ordered SrMg₀.₅Zn₀.₅ in #160, copper-on-magnesium substitution, sublattice concentration 1/7
functional: PET-OMAD-S (machine-learned potential)
energy of substitution: -0.25 eV

Si4Ge3Sn in C2, C substituting for Sn, 1 in 6
functional: PBEsol
energy of substitution: 0.56 eV